Simulation summary

Bi2Te3, sheet
functional: HSE06
E_vac − E_CBM: 4.29 eV

MgZnPI, 2D sheet, +3% in-plane uniaxial strain perpendicular to the shortest lattice vector
functional: TPSS
remark: doubtful
E_vac − E_CBM: 2.15 eV

lead selenide (PbSe), 2D sheet
functional: optB88-vdW
remark: doubtful
E_vac − E_CBM: 4.57 eV

Hf₄Se₃S₅, 2D sheet, both in-plane lattice constants changed by +1.2%
functional: HSE06@PBE
E_vac − E_CBM: 4.74 eV

antimony trisulfide (Sb₂S₃), 2D sheet
functional: PBE
E_vac − E_CBM: 4.27 eV

cadmium iodide (CdI₂), 2D sheet, both in-plane lattice constants changed by -0.8%
functional: PBE+D3
E_vac − E_CBM: 3.85 eV

Sb₆STe₈, 2D sheet, both in-plane lattice constants changed by +0.8%
functional: TPSS
E_vac − E_CBM: 4.40 eV

InAsSTe2, sheet
functional: PBE
remark: doubtful
E_vac − E_CBM: 5.67 eV

zirconium diselenide (ZrSe₂), 2D sheet
functional: r²SCAN
E_vac − E_CBM: 5.11 eV

molybdenum disulfide (MoS₂), 2D sheet, lattice fixed to that of MoSe₂
functional: HSE06@PBE
E_vac − E_CBM: 4.41 eV

BiSbS₃, 2D sheet
functional: SCAN
E_vac − E_CBM: 5.17 eV

SnPtS₂Se₂, 2D sheet, uniaxially strained in-plane by +2%, normal to a shortest lattice vector, remaining dimensions unchanged
functional: LDA
remark: doubtful
E_vac − E_CBM: 4.83 eV

magnesium oxide (MgO), 2D sheet
functional: PBEsol
E_vac − E_CBM: 1.97 eV

SnPt2S2Te3Se, sheet, +2.4% uniaxial strain along a shortest lattice vector
functional: PBEsol
remark: doubtful
E_vac − E_CBM: 4.16 eV

W₂MoS₃Se₃, 2D sheet
functional: HSE06@PBE
remark: doubtful
E_vac − E_CBM: 3.35 eV

BiSbCl₆, 2D sheet
functional: HSE06
E_vac − E_CBM: 4.04 eV